Relaxed structures from a DFT study of the reaction O-In(NMe2)2* + NH3 → O-In(NH2)(NMe2)* + HNMe2 (co-reactant's ligand exchange; following O-H* + In(NMe2)3 → O-In(NMe2)2* + HNMe2; the grafted In is bonded to one O and one OH of the surface) on α-cristobalite SiO2(101) with 4.9 single silanols per nm²

They can include metastable forms, forms that only their symmetry keeps from distorting, and reference structures, such as a clean host or a free molecule. Many lattices were held, and may come from another functional. Learned potentials proposed many of the starting structures, and made any amorphous part.

A slab (2 C, 23 H, 1 In, 2 N, 64 O and 32 Si atoms), relaxed in r2SCAN+rVV10 with the first 40 atoms held:
124
Lattice="12.8567 0 0 -2.0524 12.6918 0 0 0 25" pbc="T T F"
H 7.08 2.814 6
H 3.353 5.987 6
H -0.375 9.16 6
H 8.755 12.333 6
H 1.73 0.184 6.474
H 10.859 3.357 6.474
H 7.132 6.53 6.474
H 3.405 9.703 6.474
O 5.86 1.102 7.332
O 2.133 4.275 7.332
O 11.262 7.448 7.332
O 7.535 10.621 7.332
Si 6.589 2.542 7.355
Si 2.862 5.715 7.355
Si -0.866 8.888 7.355
Si 8.264 12.061 7.355
Si 2.254 0.294 7.843
O 9.266 0.518 7.774
Si 11.383 3.467 7.843
O 5.539 3.691 7.774
Si 7.656 6.64 7.843
O 1.812 6.864 7.774
Si 3.929 9.813 7.843
O 10.942 10.037 7.774
O 0 2.816 7.898
O 9.129 5.989 7.898
O 5.402 9.162 7.898
O 1.675 12.335 7.898
Si 5.232 0.017 8.345
O 2.383 1.84 8.29
Si 1.505 3.19 8.345
O 11.512 5.013 8.29
Si 10.634 6.363 8.345
O 7.785 8.186 8.29
Si 6.907 9.536 8.345
O 4.058 11.358 8.29
O 7.806 2.577 8.414
O 4.078 5.75 8.414
O 0.351 8.923 8.414
O 9.48 12.096 8.414
Si 10.775 11.238 8.846
Si 9.11 1.716 8.857
O 10.408 2.679 8.864
Si 5.378 4.894 8.854
O 6.683 5.846 8.869
Si 1.649 8.066 8.854
O 2.955 9.017 8.866
O -0.775 12.192 8.868
O 5.275 0.653 9.829
O 1.52 3.838 9.818
O 10.649 7 9.829
O 6.934 10.174 9.825
O 1.439 7.488 10.347
O 10.527 10.661 10.329
O 8.969 1.127 10.356
O 5.183 4.337 10.365
Si 4.652 0.367 11.286
O 0.12 2.164 11.298
Si 0.87 3.593 11.263
O 9.265 5.342 11.309
Si 10.023 6.772 11.298
O 5.525 8.513 11.281
Si 6.316 9.931 11.293
O 1.826 11.648 11.261
O 3.612 1.574 11.632
O -0.15 4.78 11.625
O 9.001 7.966 11.657
O 5.298 11.13 11.654
Si -1.735 10.823 11.822
Si 9.462 1.335 11.889
Si 5.718 4.53 11.883
Si 1.967 7.682 11.868
O -0.272 10.161 11.888
O 3.441 7.04 12.021
O 7.18 3.889 12.074
O 10.939 0.723 12.156
O 9.575 2.905 12.249
O -1.581 12.385 12.232
O 2.089 3.646 12.337
O 5.805 6.078 12.323
O 2.098 9.232 12.286
O 5.806 0.426 12.417
Si 12.498 1.071 12.401
Si 8.718 4.267 12.395
O 11.213 6.807 12.395
Si 4.961 7.458 12.379
O 7.497 9.953 12.393
Si 1.221 10.598 12.362
Si 3.396 2.775 12.675
O 8.404 0.573 12.841
O 4.693 3.701 12.849
Si -0.347 5.922 12.764
O 0.951 6.878 12.844
Si 8.82 9.111 12.799
O 10.114 10.081 12.844
Si 5.085 12.249 12.81
O 1.25 11.223 13.816
O 0.023 1.709 13.857
O 8.811 4.863 13.899
O 5.169 8.065 13.873
H 4.924 8.985 14.038
O 2.986 2.082 14.148
H 2.01 2.144 14.227
H 9.682 5.128 14.222
O -0.678 5.206 14.191
O 4.85 11.523 14.227
H -0.389 4.293 14.302
O 8.668 8.489 14.284
H 7.84 8.034 14.473
H 0.346 1.067 14.573
H 5.757 1.929 14.691
H 4.179 11.983 14.842
In 3.307 0.046 15.13
H -1.14 11.884 15.594
N 1.289 0.135 15.679
C 5.878 1.543 15.706
N 5.257 0.223 15.837
H 6.957 1.451 15.893
H 5.48 2.289 16.409
H 1.12 0.416 16.641
C 3.417 12.375 17.181
H 2.962 11.384 17.273
H 4.494 12.261 17.36
H 5.069 0.327 17.979

A slab (2 C, 23 H, 1 In, 2 N, 64 O and 32 Si atoms), relaxed in r2SCAN+rVV10 with the first 40 atoms held:
124
Lattice="12.8567 0 0 -2.0524 12.6918 0 0 0 25" pbc="T T F"
H 7.08 2.814 6
H 3.353 5.987 6
H -0.375 9.16 6
H 8.755 12.333 6
H 1.73 0.184 6.474
H 10.859 3.357 6.474
H 7.132 6.53 6.474
H 3.405 9.703 6.474
O 5.86 1.102 7.332
O 2.133 4.275 7.332
O 11.262 7.448 7.332
O 7.535 10.621 7.332
Si 6.589 2.542 7.355
Si 2.862 5.715 7.355
Si -0.866 8.888 7.355
Si 8.264 12.061 7.355
Si 2.254 0.294 7.843
O 9.266 0.518 7.774
Si 11.383 3.467 7.843
O 5.539 3.691 7.774
Si 7.656 6.64 7.843
O 1.812 6.864 7.774
Si 3.929 9.813 7.843
O 10.942 10.037 7.774
O 0 2.816 7.898
O 9.129 5.989 7.898
O 5.402 9.162 7.898
O 1.675 12.335 7.898
Si 5.232 0.017 8.345
O 2.383 1.84 8.29
Si 1.505 3.19 8.345
O 11.512 5.013 8.29
Si 10.634 6.363 8.345
O 7.785 8.186 8.29
Si 6.907 9.536 8.345
O 4.058 11.358 8.29
O 7.806 2.577 8.414
O 4.078 5.75 8.414
O 0.351 8.923 8.414
O 9.48 12.096 8.414
Si 9.104 1.72 8.851
O 10.41 2.673 8.867
Si 5.378 4.896 8.853
O 6.684 5.845 8.867
Si 1.648 8.065 8.857
O 2.956 9.015 8.866
Si 10.776 11.238 8.856
O -0.774 12.191 8.866
O 5.266 0.623 9.845
O 1.55 3.815 9.831
O 10.671 6.994 9.826
O 6.956 10.164 9.824
O 8.877 1.17 10.35
O 5.175 4.353 10.364
O 1.433 7.49 10.351
O 10.542 10.691 10.357
O 0.089 2.123 11.218
O 5.493 8.496 11.239
Si 4.626 0.337 11.299
Si 0.873 3.539 11.262
O 9.214 5.329 11.251
Si 10.014 6.742 11.27
Si 6.287 9.91 11.263
O 1.784 11.624 11.273
O 3.611 1.558 11.645
O -0.145 4.739 11.605
O 9.001 7.948 11.609
O 5.276 11.124 11.574
Si 9.383 1.338 11.877
Si 5.677 4.538 11.892
Si 1.934 7.671 11.884
Si 11.07 10.849 11.881
O 10.856 0.701 12.031
O -0.321 10.208 12.012
O 7.146 3.906 12.092
O 3.417 7.05 12.052
O 9.518 2.898 12.311
O 5.783 6.088 12.347
O 2.034 9.216 12.321
O -1.684 12.407 12.329
Si 12.388 1.095 12.352
O 2.029 3.526 12.403
Si 8.692 4.281 12.376
O 11.176 6.73 12.394
Si 4.941 7.472 12.376
O 7.444 9.916 12.392
Si 1.201 10.61 12.42
O 5.77 0.356 12.451
Si 3.383 2.72 12.735
O 8.351 0.556 12.836
O 4.643 3.717 12.839
Si -0.362 5.864 12.756
O 0.926 6.831 12.838
Si 8.768 9.065 12.762
Si 5.067 12.189 12.779
O 10.046 10.048 12.853
O -0.251 1.773 13.816
O 5.18 8.137 13.844
H 12.359 2.699 13.942
O 8.971 4.912 13.858
O 1.318 11.249 13.861
H 8.695 5.825 14.018
H 4.921 9.062 13.983
O 4.917 11.35 14.145
O 3.18 2.013 14.221
O -0.615 5.094 14.172
O 8.52 8.295 14.18
H 11.319 5.104 14.457
H 7.604 8.332 14.482
H 2.258 1.909 14.563
H 4.438 11.847 14.891
H -1.259 11.619 14.964
In 1.551 12.664 15.265
H 5.904 1.093 15.762
H 12.578 0.013 15.855
N 5.584 0.134 15.881
C -1.365 12.183 15.893
N 1.762 0.463 16.029
H -1.402 11.464 16.728
H 3.629 12.629 16.873
C 1.673 1.187 17.285
H 0.721 1.735 17.33
H 2.48 1.922 17.371
H 1.71 0.533 18.174

A slab (2 C, 23 H, 1 In, 2 N, 64 O and 32 Si atoms), relaxed in r2SCAN+rVV10 with the first 40 atoms held:
124
Lattice="12.8567 0 0 -2.0524 12.6918 0 0 0 25" pbc="T T F"
H 7.08 2.814 6
H 3.353 5.987 6
H -0.375 9.16 6
H 8.755 12.333 6
H 1.73 0.184 6.474
H 10.859 3.357 6.474
H 7.132 6.53 6.474
H 3.405 9.703 6.474
O 5.86 1.102 7.332
O 2.133 4.275 7.332
O 11.262 7.448 7.332
O 7.535 10.621 7.332
Si 6.589 2.542 7.355
Si 2.862 5.715 7.355
Si -0.866 8.888 7.355
Si 8.264 12.061 7.355
Si 2.254 0.294 7.843
O 9.266 0.518 7.774
Si 11.383 3.467 7.843
O 5.539 3.691 7.774
Si 7.656 6.64 7.843
O 1.812 6.864 7.774
Si 3.929 9.813 7.843
O 10.942 10.037 7.774
O 0 2.816 7.898
O 9.129 5.989 7.898
O 5.402 9.162 7.898
O 1.675 12.335 7.898
Si 5.232 0.017 8.345
O 2.383 1.84 8.29
Si 1.505 3.19 8.345
O 11.512 5.013 8.29
Si 10.634 6.363 8.345
O 7.785 8.186 8.29
Si 6.907 9.536 8.345
O 4.058 11.358 8.29
O 7.806 2.577 8.414
O 4.078 5.75 8.414
O 0.351 8.923 8.414
O 9.48 12.096 8.414
Si 10.774 11.236 8.847
Si 9.111 1.718 8.86
O 10.408 2.68 8.865
Si 5.378 4.895 8.854
O 6.683 5.846 8.869
Si 1.65 8.067 8.852
O 2.956 9.019 8.866
O -0.776 12.191 8.869
O 5.277 0.656 9.829
O 1.486 3.832 9.823
O 10.682 7 9.824
O 6.933 10.18 9.823
O 1.453 7.485 10.343
O 10.521 10.636 10.323
O 8.97 1.149 10.367
O 5.173 4.351 10.369
O 1.802 11.657 11.239
Si 4.643 0.368 11.281
O 0.121 2.167 11.346
Si 0.859 3.604 11.288
O 9.252 5.337 11.266
Si 10.04 6.754 11.276
O 5.543 8.496 11.269
Si 6.312 9.926 11.285
O 3.613 1.578 11.634
O 9.004 7.948 11.602
O -0.154 4.795 11.669
O 5.288 11.112 11.66
Si -1.744 10.791 11.82
Si 9.456 1.338 11.907
Si 5.713 4.527 11.887
Si 1.979 7.696 11.861
O -0.275 10.141 11.887
O 3.452 7.051 12.032
O 7.182 3.894 12.054
O 10.93 0.729 12.173
O -1.609 12.353 12.22
O 9.553 2.905 12.307
O 2.108 3.667 12.324
O 2.12 9.251 12.259
Si 1.218 10.601 12.346
O 5.794 0.408 12.416
Si 12.498 1.052 12.427
Si 8.721 4.28 12.375
O 5.812 6.073 12.351
O 11.194 6.784 12.403
Si 4.973 7.459 12.38
O 7.5 9.949 12.383
Si 3.392 2.777 12.679
O 8.393 0.561 12.841
Si -0.331 5.95 12.805
O 0.956 6.92 12.841
Si 8.807 9.07 12.755
O 10.114 10.02 12.841
Si 5.074 12.237 12.812
O 4.702 3.69 12.857
O 1.252 11.225 13.798
O 0.038 1.631 13.893
O 8.956 4.887 13.869
O 5.2 8.101 13.863
H 8.763 5.82 14.025
H 4.88 9.001 14.02
O 2.965 2.079 14.145
H 1.988 2.167 14.233
O 8.552 8.327 14.185
O 4.842 11.513 14.23
O -0.489 5.324 14.288
H 11.534 4.878 14.473
H 7.626 8.328 14.459
H 0.352 0.98 14.597
H 5.753 1.933 14.703
H 4.175 11.981 14.847
In 3.303 0.042 15.119
N 1.306 0.074 15.726
C 5.863 1.543 15.718
H -1.099 11.812 15.69
N 5.255 0.216 15.833
H 6.939 1.466 15.925
H 5.44 2.279 16.418
H 1.15 0.396 16.677
C 3.398 12.367 17.179
H 2.959 11.368 17.258
H 4.474 12.271 17.382
H 5.022 0.308 17.971

A slab (2 C, 23 H, 1 In, 2 N, 64 O and 32 Si atoms), relaxed in r2SCAN+rVV10 with the first 40 atoms held:
124
Lattice="12.8567 0 0 -2.0524 12.6918 0 0 0 25" pbc="T T F"
H 7.08 2.814 6
H 3.353 5.987 6
H -0.375 9.16 6
H 8.755 12.333 6
H 1.73 0.184 6.474
H 10.859 3.357 6.474
H 7.132 6.53 6.474
H 3.405 9.703 6.474
O 5.86 1.102 7.332
O 2.133 4.275 7.332
O 11.262 7.448 7.332
O 7.535 10.621 7.332
Si 6.589 2.542 7.355
Si 2.862 5.715 7.355
Si -0.866 8.888 7.355
Si 8.264 12.061 7.355
Si 2.254 0.294 7.843
O 9.266 0.518 7.774
Si 11.383 3.467 7.843
O 5.539 3.691 7.774
Si 7.656 6.64 7.843
O 1.812 6.864 7.774
Si 3.929 9.813 7.843
O 10.942 10.037 7.774
O 0 2.816 7.898
O 9.129 5.989 7.898
O 5.402 9.162 7.898
O 1.675 12.335 7.898
Si 5.232 0.017 8.345
O 2.383 1.84 8.29
Si 1.505 3.19 8.345
O 11.512 5.013 8.29
Si 10.634 6.363 8.345
O 7.785 8.186 8.29
Si 6.907 9.536 8.345
O 4.058 11.358 8.29
O 7.806 2.577 8.414
O 4.078 5.75 8.414
O 0.351 8.923 8.414
O 9.48 12.096 8.414
Si 9.099 1.718 8.847
Si 5.38 4.894 8.846
Si 10.779 11.245 8.849
O 10.411 2.665 8.87
O 6.682 5.85 8.865
Si 1.652 8.066 8.85
O 2.955 9.019 8.867
O -0.769 12.19 8.87
O 5.23 0.643 9.835
O 10.675 6.98 9.839
O 6.966 10.181 9.819
O 1.558 3.775 9.852
O 8.843 1.128 10.328
O 5.197 4.309 10.332
O 1.45 7.486 10.344
O 10.55 10.728 10.368
O 9.355 5.189 11.237
O 5.566 8.449 11.203
Si 4.663 0.362 11.324
O 0.247 2.001 11.291
Si 0.985 3.452 11.323
Si 10.068 6.638 11.294
Si 6.346 9.866 11.268
O 1.892 11.601 11.314
O -0.102 4.601 11.689
O 9.018 7.794 11.697
O 5.311 11.034 11.66
O 10.928 0.58 11.827
Si 9.447 1.236 11.82
O 3.635 1.524 11.759
Si 5.756 4.479 11.842
Si 2.014 7.633 11.855
Si 11.107 10.782 11.878
O 7.222 3.812 11.98
O 3.495 7.011 11.986
O -0.26 10.186 11.958
O 5.899 6.04 12.249
Si 12.395 1 12.345
O 9.605 2.779 12.285
Si 8.75 4.159 12.342
Si 5.032 7.395 12.317
O 2.097 9.173 12.328
O 5.898 0.402 12.369
O 11.256 6.624 12.397
O 7.532 9.848 12.364
Si 1.266 10.569 12.403
O 2.126 3.496 12.458
O -1.671 12.301 12.512
O 8.498 0.419 12.84
O 4.734 3.727 12.814
Si -0.262 5.8 12.765
O 1.021 6.778 12.813
Si 8.821 8.973 12.795
O 10.134 9.919 12.835
Si 5.115 12.19 12.777
Si 3.49 2.699 12.89
O 12.349 1.682 13.826
O 8.816 4.811 13.825
O 5.266 8.012 13.807
H 12.055 2.601 13.883
O 1.317 11.201 13.87
H 4.983 8.916 13.991
O -0.52 5.136 14.239
H 9.664 5.099 14.176
O 4.842 11.474 14.215
O 8.629 8.38 14.288
O 3.463 2.181 14.39
H 7.786 7.943 14.46
H 3.951 11.608 14.558
H 11.395 8.194 14.691
H 0.269 8.604 14.739
H 2.727 1.674 14.861
H 0.205 5.181 14.868
In -0.311 11.551 15.041
C -0.648 8.563 15.332
H 0.704 1.19 15.38
N 1.605 0.816 15.673
N -0.939 9.854 15.922
H -0.497 7.82 16.132
H 9.816 9.543 16.122
H 1.646 0.875 16.686
C 10.694 9.844 16.708
H 10.503 10.83 17.142
H 10.798 9.13 17.539
